Relaxed structures from a DFT study of these cases:
- H2 adsorbed on Cu2O(100) with 5.6 bridging OH per nm² (a model of copper's native oxide), carrying the product of O-H* + Ru(EtCp)(NC4H4) → O-Ru(EtCp)* + pyrrole
- the reaction Ru(EtCp)* + H2 → RuH* + EtCpH on Cu2O(100) with 5.6 bridging OH per nm² (a model of copper's native oxide), carrying the product of O-H* + Ru(EtCp)(NC4H4) → O-Ru(EtCp)* + pyrrole
- the reaction Ru(EtCp)* + H2 → RuH(EtCp)* + H* (with that H on an atom that held the fragment) on Cu2O(100) with 5.6 bridging OH per nm² (a model of copper's native oxide), carrying the product of O-H* + Ru(EtCp)(NC4H4) → O-Ru(EtCp)* + pyrrole

They can include metastable forms and reference structures, such as a clean host or a free molecule. Learned potentials proposed many of the starting structures, and made any amorphous part.

A slab (Cu64H16O40Ru), relaxed in r2SCAN+rVV10 with the first 56 atoms held:
121
Lattice="11.9648 0 0 0 11.9648 0 0 0 27.5" pbc="T T F"
H 2.984 0.804 6.008
H 8.967 0.816 6.012
H 5.975 3.802 6.002
H 11.955 3.81 6.005
H 2.991 6.791 6.003
H 8.97 6.787 6
H -0.001 9.783 6.015
H 5.982 9.79 6.003
O 5.976 2.989 6.521
O 11.957 2.994 6.521
O 2.989 5.976 6.522
O 8.971 5.975 6.521
O 5.98 8.975 6.521
O 11.962 8.967 6.53
O 2.984 11.954 6.526
O 8.966 11.963 6.525
Cu 1.565 0.014 7.71
Cu 4.402 0.014 7.711
Cu 7.549 0.019 7.712
Cu 10.384 0.017 7.71
Cu 1.411 3.013 7.706
Cu 4.558 3.011 7.706
Cu 7.394 3.013 7.707
Cu 10.54 3.014 7.707
Cu 1.57 6.001 7.706
Cu 4.406 5.999 7.708
Cu 7.552 5.999 7.706
Cu 10.388 6.001 7.708
Cu 1.416 8.988 7.714
Cu 4.563 8.997 7.706
Cu 7.397 8.995 7.708
Cu 10.542 8.988 7.713
O 5.975 0.001 8.656
O 2.984 2.988 8.651
O 8.967 2.99 8.653
O 5.98 5.982 8.652
O 11.962 5.983 8.652
O 2.992 8.972 8.655
O 8.968 8.971 8.656
O 11.957 11.963 8.655
Cu 2.983 1.487 9.714
Cu 5.978 1.505 9.71
Cu 8.969 1.488 9.714
Cu 11.958 1.503 9.708
Cu 2.985 4.491 9.708
Cu 5.98 4.481 9.716
Cu 8.97 4.493 9.71
Cu 11.96 4.482 9.714
Cu 2.989 7.469 9.715
Cu 5.978 7.486 9.708
Cu 8.969 7.469 9.718
Cu 11.961 7.485 9.71
Cu 2.986 10.476 9.71
Cu 5.977 10.464 9.718
Cu 8.969 10.476 9.71
Cu 11.958 10.46 9.715
O 2.957 0.002 10.806
O 0.112 2.989 10.777
O 5.965 2.991 10.781
O 2.974 5.974 10.801
O 9.026 5.977 10.784
O 5.993 8.971 10.791
O 11.932 8.967 10.787
O 8.944 11.963 10.782
Cu 1.675 3.019 11.819
Cu 7.494 2.985 11.796
Cu 10.534 2.964 11.795
Cu 7.526 5.986 11.834
Cu 4.485 8.949 11.844
Cu 10.442 11.847 11.834
Cu 7.449 11.931 11.843
Cu 1.508 5.938 11.917
Cu 4.48 5.942 11.871
Cu 10.515 5.99 11.863
Cu 1.454 8.937 11.859
Cu 10.458 8.936 11.886
Cu 7.482 8.95 11.876
Cu 1.468 11.898 11.887
Cu 4.463 11.924 11.854
Cu 4.553 3.04 11.95
O 9.001 2.932 12.834
O 6.031 6.004 12.882
O 2.967 8.936 12.886
O 11.919 11.757 12.92
O 5.961 11.894 12.92
O 0.004 5.974 12.982
O 8.97 8.946 12.965
O 3.132 2.882 13.1
Cu 8.865 1.376 13.823
Cu 6.08 1.507 13.849
Cu 6.082 4.418 13.823
Cu 8.971 4.491 13.815
Cu 11.456 1.302 13.886
Cu 11.57 4.37 13.875
Cu 3.279 7.442 13.894
Cu 8.945 7.356 13.888
Cu 11.864 7.524 13.942
Cu 6.097 7.562 13.862
Cu 11.862 10.245 13.942
Cu 6.054 10.32 13.88
Cu 3.206 10.422 13.925
Cu 8.865 10.52 13.905
Cu 3.409 1.284 14.017
Cu 3.367 4.566 14.014
Ru 1.426 2.827 14.346
O 11.557 2.83 14.914
O 6.118 2.965 14.979
O 8.863 5.892 15.019
O 3.549 6.095 15.099
O 6.089 8.934 15.11
O 3.356 11.785 15.147
O 8.692 11.961 15.054
O 11.777 8.887 15.185
H 2.343 3.696 15.333
H 6.905 2.961 15.537
H 4.43 6.171 15.488
H 9.616 5.884 15.624
H 6.921 8.947 15.599
H 9.419 0.019 15.689
H 0.601 8.885 15.742
H 4.152 11.704 15.686

A slab (Cu64H16O40Ru, net moment 2 μB), relaxed in r2SCAN+rVV10 with the first 56 atoms held:
121
Lattice="11.9648 0 0 0 11.9648 0 0 0 27.5" pbc="T T F"
H 2.984 0.804 6.008
H 8.967 0.816 6.012
H 5.975 3.802 6.002
H 11.955 3.81 6.005
H 2.991 6.791 6.003
H 8.97 6.787 6
H -0.001 9.783 6.015
H 5.982 9.79 6.003
O 5.976 2.989 6.521
O 11.957 2.994 6.521
O 2.989 5.976 6.522
O 8.971 5.975 6.521
O 5.98 8.975 6.521
O 11.962 8.967 6.53
O 2.984 11.954 6.526
O 8.966 11.963 6.525
Cu 1.565 0.014 7.71
Cu 4.402 0.014 7.711
Cu 7.549 0.019 7.712
Cu 10.384 0.017 7.71
Cu 1.411 3.013 7.706
Cu 4.558 3.011 7.706
Cu 7.394 3.013 7.707
Cu 10.54 3.014 7.707
Cu 1.57 6.001 7.706
Cu 4.406 5.999 7.708
Cu 7.552 5.999 7.706
Cu 10.388 6.001 7.708
Cu 1.416 8.988 7.714
Cu 4.563 8.997 7.706
Cu 7.397 8.995 7.708
Cu 10.542 8.988 7.713
O 5.975 0.001 8.656
O 2.984 2.988 8.651
O 8.967 2.99 8.653
O 5.98 5.982 8.652
O 11.962 5.983 8.652
O 2.992 8.972 8.655
O 8.968 8.971 8.656
O 11.957 11.963 8.655
Cu 2.983 1.487 9.714
Cu 5.978 1.505 9.71
Cu 8.969 1.488 9.714
Cu 11.958 1.503 9.708
Cu 2.985 4.491 9.708
Cu 5.98 4.481 9.716
Cu 8.97 4.493 9.71
Cu 11.96 4.482 9.714
Cu 2.989 7.469 9.715
Cu 5.978 7.486 9.708
Cu 8.969 7.469 9.718
Cu 11.961 7.485 9.71
Cu 2.986 10.476 9.71
Cu 5.977 10.464 9.718
Cu 8.969 10.476 9.71
Cu 11.958 10.46 9.715
O 2.964 0.001 10.801
O 0.128 2.988 10.785
O 5.944 2.991 10.782
O 2.959 5.972 10.803
O 8.988 5.977 10.781
O 5.99 8.971 10.79
O 11.923 8.971 10.786
O 8.968 11.963 10.781
Cu 1.709 3.005 11.772
Cu 7.48 2.982 11.788
Cu 10.544 2.986 11.795
Cu 7.488 5.984 11.831
Cu 4.481 8.962 11.841
Cu 7.473 11.943 11.842
Cu 10.465 11.888 11.84
Cu 1.477 6.022 11.898
Cu 4.464 5.967 11.865
Cu 10.475 6.051 11.854
Cu 1.446 8.958 11.858
Cu 7.477 8.967 11.877
Cu 10.447 8.967 11.886
Cu 1.484 11.912 11.894
Cu 4.469 11.941 11.861
Cu 4.536 3 11.955
O 8.997 2.976 12.81
O 5.996 6.002 12.89
O 2.961 8.95 12.881
O 11.937 11.833 12.934
O 5.983 11.915 12.909
O 11.938 6.115 12.954
O 8.961 8.971 12.97
O 3.096 2.951 13.103
Cu 8.903 1.427 13.809
Cu 6.068 1.53 13.847
Cu 6.078 4.423 13.833
Cu 8.912 4.534 13.802
Cu 11.509 1.414 13.87
Cu 11.51 4.533 13.854
Cu 8.886 7.381 13.892
Cu 3.284 7.474 13.913
Cu 6.08 7.575 13.854
Cu 6.063 10.346 13.875
Cu 3.207 10.44 13.914
Cu 8.891 10.555 13.898
Cu 3.355 1.283 13.98
Cu 11.825 7.629 13.961
Cu 11.84 10.323 13.956
Cu 3.411 4.61 14.059
Ru 1.437 2.997 14.349
O 11.552 2.966 14.874
O 8.756 0.044 15.036
O 6.098 2.981 14.993
O 8.741 5.924 15.024
O 3.552 6.141 15.137
O 6.088 8.954 15.096
O 3.379 11.792 15.138
O 11.724 8.98 15.214
H 6.894 2.983 15.538
H 2.426 3.601 15.476
H 9.48 5.904 15.646
H 4.413 6.233 15.563
H 6.921 8.957 15.585
H 4.211 11.721 15.623
H 9.493 0.063 15.659
H 0.542 8.976 15.779

A slab (C7Cu64H24O40Ru), relaxed in r2SCAN+rVV10 with the first 56 atoms held:
136
Lattice="11.9648 0 0 0 11.9648 0 0 0 27.5" pbc="T T F"
H 2.984 0.804 6.008
H 8.967 0.816 6.012
H 5.975 3.802 6.002
H 11.955 3.81 6.005
H 2.991 6.791 6.003
H 8.97 6.787 6
H -0.001 9.783 6.015
H 5.982 9.79 6.003
O 5.976 2.989 6.521
O 11.957 2.994 6.521
O 2.989 5.976 6.522
O 8.971 5.975 6.521
O 5.98 8.975 6.521
O 11.962 8.967 6.53
O 2.984 11.954 6.526
O 8.966 11.963 6.525
Cu 1.565 0.014 7.71
Cu 4.402 0.014 7.711
Cu 7.549 0.019 7.712
Cu 10.384 0.017 7.71
Cu 1.411 3.013 7.706
Cu 4.558 3.011 7.706
Cu 7.394 3.013 7.707
Cu 10.54 3.014 7.707
Cu 1.57 6.001 7.706
Cu 4.406 5.999 7.708
Cu 7.552 5.999 7.706
Cu 10.388 6.001 7.708
Cu 1.416 8.988 7.714
Cu 4.563 8.997 7.706
Cu 7.397 8.995 7.708
Cu 10.542 8.988 7.713
O 5.975 0.001 8.656
O 2.984 2.988 8.651
O 8.967 2.99 8.653
O 5.98 5.982 8.652
O 11.962 5.983 8.652
O 2.992 8.972 8.655
O 8.968 8.971 8.656
O 11.957 11.963 8.655
Cu 2.983 1.487 9.714
Cu 5.978 1.505 9.71
Cu 8.969 1.488 9.714
Cu 11.958 1.503 9.708
Cu 2.985 4.491 9.708
Cu 5.98 4.481 9.716
Cu 8.97 4.493 9.71
Cu 11.96 4.482 9.714
Cu 2.989 7.469 9.715
Cu 5.978 7.486 9.708
Cu 8.969 7.469 9.718
Cu 11.961 7.485 9.71
Cu 2.986 10.476 9.71
Cu 5.977 10.464 9.718
Cu 8.969 10.476 9.71
Cu 11.958 10.46 9.715
O 5.896 2.99 10.797
O 11.951 2.99 10.779
O 3.025 5.975 10.788
O 8.988 5.978 10.795
O 6.027 8.971 10.788
O 11.926 8.97 10.789
O 3.016 11.963 10.79
O 8.994 11.962 10.795
Cu 1.49 2.99 11.832
Cu 7.41 2.979 11.839
Cu 10.43 2.979 11.813
Cu 1.477 8.957 11.825
Cu 4.522 8.957 11.838
Cu 4.511 0.007 11.857
Cu 7.505 0.01 11.874
Cu 4.435 2.99 11.93
Cu 1.536 6.011 11.855
Cu 4.515 5.961 11.863
Cu 7.501 5.96 11.875
Cu 10.491 6.012 11.858
Cu 7.506 8.971 11.881
Cu 10.464 8.971 11.901
Cu 1.53 11.927 11.863
Cu 10.495 11.929 11.865
O 6.001 0.024 12.933
O 8.928 2.971 12.873
O 6.003 5.947 12.941
O 0.04 6.059 12.911
O 2.995 8.938 12.855
O 0.039 11.885 12.927
O 2.92 2.996 12.981
O 8.98 8.974 12.984
Cu 11.896 1.539 13.802
Cu 9.023 4.534 13.839
Cu 11.874 4.458 13.808
Cu 3.128 7.402 13.843
Cu 3.105 10.494 13.814
Cu 9.035 1.42 13.859
Cu 6.052 1.588 13.894
Cu 6.051 4.38 13.896
Cu 9.029 7.382 13.897
Cu 6.056 7.539 13.859
Cu 0.085 7.586 13.919
Cu 0.093 10.335 13.906
Cu 6.063 10.399 13.854
Cu 9.031 10.559 13.912
Cu 2.934 1.467 14.018
Cu 2.951 4.504 14.045
O 11.573 2.996 14.819
O 9.037 5.937 15.049
O 6.071 8.971 15.03
O 3.239 11.88 15.015
O 9.048 0.027 15.078
O 6.07 2.983 15.111
O 3.24 6.037 15.07
O 0.102 8.964 15.148
H 4.157 11.903 15.321
H 4.145 6.01 15.409
H 9.866 5.919 15.544
H 6.896 8.969 15.532
H 9.874 0.033 15.579
H 6.914 2.983 15.58
H 0.946 8.963 15.618
Ru 1.318 3.014 15.783
H 0.068 0.105 16.191
H 4.141 3.17 16.649
H 2.778 0.883 17.015
C 3.13 3.087 17.022
C 2.411 1.874 17.225
H 2.459 5.212 17.205
C 2.242 4.162 17.325
C 0.073 11.864 17.268
H 11.195 11.214 17.508
H 0.988 11.305 17.472
C 1.085 2.177 17.701
C 0.99 3.609 17.766
H 11.007 1.684 17.913
C 0.012 1.2 18.061
H 0.12 4.172 18.075
H 0.083 0.977 19.133

A slab (C7Cu64H26O40Ru), relaxed in r2SCAN+rVV10 with the first 56 atoms held:
138
Lattice="11.9648 0 0 0 11.9648 0 0 0 27.5" pbc="T T F"
H 2.984 0.804 6.008
H 8.967 0.816 6.012
H 5.975 3.802 6.002
H 11.955 3.81 6.005
H 2.991 6.791 6.003
H 8.97 6.787 6
H -0.001 9.783 6.015
H 5.982 9.79 6.003
O 5.976 2.989 6.521
O 11.957 2.994 6.521
O 2.989 5.976 6.522
O 8.971 5.975 6.521
O 5.98 8.975 6.521
O 11.962 8.967 6.53
O 2.984 11.954 6.526
O 8.966 11.963 6.525
Cu 1.565 0.014 7.71
Cu 4.402 0.014 7.711
Cu 7.549 0.019 7.712
Cu 10.384 0.017 7.71
Cu 1.411 3.013 7.706
Cu 4.558 3.011 7.706
Cu 7.394 3.013 7.707
Cu 10.54 3.014 7.707
Cu 1.57 6.001 7.706
Cu 4.406 5.999 7.708
Cu 7.552 5.999 7.706
Cu 10.388 6.001 7.708
Cu 1.416 8.988 7.714
Cu 4.563 8.997 7.706
Cu 7.397 8.995 7.708
Cu 10.542 8.988 7.713
O 5.975 0.001 8.656
O 2.984 2.988 8.651
O 8.967 2.99 8.653
O 5.98 5.982 8.652
O 11.962 5.983 8.652
O 2.992 8.972 8.655
O 8.968 8.971 8.656
O 11.957 11.963 8.655
Cu 2.983 1.487 9.714
Cu 5.978 1.505 9.71
Cu 8.969 1.488 9.714
Cu 11.958 1.503 9.708
Cu 2.985 4.491 9.708
Cu 5.98 4.481 9.716
Cu 8.97 4.493 9.71
Cu 11.96 4.482 9.714
Cu 2.989 7.469 9.715
Cu 5.978 7.486 9.708
Cu 8.969 7.469 9.718
Cu 11.961 7.485 9.71
Cu 2.986 10.476 9.71
Cu 5.977 10.464 9.718
Cu 8.969 10.476 9.71
Cu 11.958 10.46 9.715
O 0.01 2.99 10.799
O 5.901 2.989 10.8
O 3.038 5.973 10.789
O 8.952 5.977 10.782
O 5.952 8.971 10.794
O 11.952 8.975 10.788
O 3.021 11.961 10.78
O 9 11.962 10.793
Cu 7.423 2.991 11.833
Cu 10.44 2.972 11.801
Cu 1.513 6.03 11.803
Cu 10.455 5.991 11.831
Cu 4.514 11.961 11.843
Cu 7.5 0.005 11.857
Cu 1.478 3.022 11.899
Cu 4.437 3.012 11.93
Cu 4.519 5.956 11.878
Cu 7.476 5.972 11.866
Cu 1.474 8.908 11.869
Cu 4.467 8.895 11.882
Cu 7.457 8.984 11.853
Cu 10.46 9.006 11.861
Cu 1.546 11.955 11.858
Cu 10.504 11.96 11.862
O 0.006 6.115 12.836
O 5.998 0.004 12.92
O 8.946 3.002 12.868
O 2.959 8.793 12.943
O 8.959 9.006 12.92
O 0.059 11.961 12.914
O 2.938 3.061 13.003
O 6.009 5.96 12.962
Cu 8.939 1.423 13.831
Cu 8.931 4.582 13.804
Cu 9.004 7.416 13.843
Cu 11.872 7.665 13.836
Cu 3.1 10.413 13.785
Cu 2.972 1.477 13.924
Cu 11.77 1.513 13.917
Cu 6.063 1.572 13.873
Cu 6.06 4.374 13.89
Cu 6.096 7.561 13.87
Cu 6.07 10.39 13.857
Cu 11.955 10.406 13.884
Cu 8.961 10.576 13.876
Cu 3.279 7.306 13.975
Cu 3.133 4.501 14.162
Cu 0.666 5.189 14.298
H 10.84 3.472 14.775
O 3.237 11.876 14.893
O 9.027 5.978 15.011
O 8.881 0.029 15.057
O 6.081 2.964 15.094
O 6.116 8.983 15.055
O 11.822 9.022 15.1
O 11.309 2.733 15.193
O 3.62 5.986 15.217
H 4.139 11.89 15.244
H 4.571 5.986 15.396
H 9.88 5.963 15.466
H 6.95 9 15.54
H 9.677 0.062 15.605
H 6.92 2.955 15.574
H 0.653 8.974 15.644
H 0.846 4.971 15.83
Ru 1.252 3.305 15.94
H 11.775 0.185 16.255
H 4.088 2.779 16.461
H 2.388 0.692 16.731
C 3.111 2.809 16.925
C 2.216 1.69 17.098
C 11.713 0.017 17.337
C 2.512 3.951 17.525
H 2.932 4.944 17.554
H 0.57 11.314 17.602
H 10.782 11.458 17.559
C 1.047 2.142 17.759
H 10.912 1.947 17.872
C 1.216 3.553 18.015
C 11.796 1.339 18.09
H 0.503 4.187 18.522
H 11.782 1.151 19.17
